{"compound": "SrIrGa₄", "space_group": "Pmma", "method": "DFT-r2SCAN", "G [GPa]": 39.7, "E [GPa]": 101, "Poisson coefficient": 0.27, "mass per unit volume [g/cm³]": 7.93, "modulus of hydrostatic compression [GPa]": 70.7, "Ranganathan–Ostoja-Starzewski anisotropy index": 0.77}
{"compound": "Al₂GeS", "space_group": "I4̄2d", "method": "r²SCAN with spin–orbit coupling", "electronic band gap at the r2SCAN+SOC level [eV]": 1.48}